{"formula": "barium palladium tin boride (Ba2Pd6SnB)", "sg": "R-3m, no. 166", "xc": "r2SCAN", "volume-specific absorption cross-section σ_abs/V of a small sphere in H₂O (400–700 nm) [μm²/μm³]": 23, "volume-specific absorption cross-section σ_abs/V of a small sphere in H₂O (700–1350 nm) [μm²/μm³]": 8.9}
{"formula": "calcium rhodium aluminum silicide (CaRhAl4Si2)", "sg": "P4/mmm, no. 123", "xc": "r2SCAN", "volume-specific absorption cross-section σ_abs/V of a small sphere in H₂O (400–700 nm) [μm²/μm³]": 11, "volume-specific absorption cross-section σ_abs/V of a small sphere in H₂O (700–1350 nm) [μm²/μm³]": 4.8}
{"formula": "FeRhAl2 intermetallic", "sg": "P4/mmm, no. 123", "xc": "r2SCAN", "volume-specific absorption cross-section σ_abs/V of a small sphere in H₂O (400–700 nm) [μm²/μm³]": 17, "volume-specific absorption cross-section σ_abs/V of a small sphere in H₂O (700–1350 nm) [μm²/μm³]": 4.0}
{"formula": "Sr2AuZn4Ga3 intermetallic", "sg": "P-4m2, no. 115", "xc": "r2SCAN", "volume-specific absorption cross-section σ_abs/V of a small sphere in H₂O (400–700 nm) [μm²/μm³]": 21, "volume-specific absorption cross-section σ_abs/V of a small sphere in H₂O (700–1350 nm) [μm²/μm³]": 5.0}
{"formula": "lanthanum magnesium gold germanide (La2MgAu4Ge3)", "sg": "P-4m2, no. 115", "xc": "r2SCAN", "volume-specific absorption cross-section σ_abs/V of a small sphere in H₂O (400–700 nm) [μm²/μm³]": 16, "volume-specific absorption cross-section σ_abs/V of a small sphere in H₂O (700–1350 nm) [μm²/μm³]": 6.3}
{"formula": "ScMg16Al12 intermetallic", "sg": "I-43m, no. 217", "xc": "r2SCAN", "volume-specific absorption cross-section σ_abs/V of a small sphere in H₂O (400–700 nm) [μm²/μm³]": 6.2, "volume-specific absorption cross-section σ_abs/V of a small sphere in H₂O (700–1350 nm) [μm²/μm³]": 2.0}
{"formula": "zirconium nickel nitride (Zr3NiN)", "sg": "Cmcm, no. 63", "xc": "r2SCAN", "volume-specific absorption cross-section σ_abs/V of a small sphere in H₂O (400–700 nm) [μm²/μm³]": 17, "volume-specific absorption cross-section σ_abs/V of a small sphere in H₂O (700–1350 nm) [μm²/μm³]": 4.9}
{"formula": "Zr9Pt11", "sg": "I4/m", "xc": "r2SCAN", "volume-specific absorption cross-section σ_abs/V of a small sphere in H₂O (400–700 nm) [μm²/μm³]": 14, "volume-specific absorption cross-section σ_abs/V of a small sphere in H₂O (700–1350 nm) [μm²/μm³]": 5.5}
{"formula": "SrRuO3", "sg": "P63/mmc", "xc": "r2SCAN", "volume-specific absorption cross-section σ_abs/V of a small sphere in H₂O (400–700 nm) [μm²/μm³]": 11, "volume-specific absorption cross-section σ_abs/V of a small sphere in H₂O (700–1350 nm) [μm²/μm³]": 13}
{"formula": "LaYScMg intermetallic", "sg": "F-43m, no. 216", "xc": "r2SCAN", "volume-specific absorption cross-section σ_abs/V of a small sphere in H₂O (400–700 nm) [μm²/μm³]": 17, "volume-specific absorption cross-section σ_abs/V of a small sphere in H₂O (700–1350 nm) [μm²/μm³]": 5.2}
{"formula": "Y2AuGa", "sg": "P21/m", "xc": "r2SCAN", "volume-specific absorption cross-section σ_abs/V of a small sphere in H₂O (400–700 nm) [μm²/μm³]": 27, "volume-specific absorption cross-section σ_abs/V of a small sphere in H₂O (700–1350 nm) [μm²/μm³]": 6.1}
{"formula": "palladium platinum antimonide (PdPtSb)", "sg": "Pnma, no. 62", "xc": "r2SCAN", "volume-specific absorption cross-section σ_abs/V of a small sphere in H₂O (400–700 nm) [μm²/μm³]": 18, "volume-specific absorption cross-section σ_abs/V of a small sphere in H₂O (700–1350 nm) [μm²/μm³]": 5.5}